| Formula | Symmetry | Functional | Result |
|---|---|---|---|
| orthorhombic barium silver copper sulfide (BaAgCuS2) | Cmme | r2SCAN | gap slope with pressure -48.3 meV/GPa; calculated gap slope with log volume 2.58 eV; calculated least direct gap slope with log volume 1.99 eV; hydrostatic bulk modulus 53.5 GPa |
| hexagonal Np-Ga compound NpGa2 | P6/mmm | r2SCAN | electrons per atom (filled shells, Ga 4p) 2.1; band centre from the Fermi level (filled shells, Ga 4p) -2.55 eV |
| orthorhombic Ni-Pd-Ga compound NiPdGa | Pnma | r2SCAN | interband ε2 (0.5 eV) 63; interband ε2 (0.75 eV) 42; interband ε2 (1 eV) 39; interband ε2 (1.25 eV) 38; interband ε2 (1.5 eV) 26; interband ε2 (2 eV) 17 |
| pekovite (SrSi2B2O8) | - | r2SCAN | gap slope with pressure 62.2 meV/GPa; calculated gap slope with log volume -5.57 eV; calculated least direct gap slope with log volume -5.61 eV; hydrostatic bulk modulus 89.7 GPa |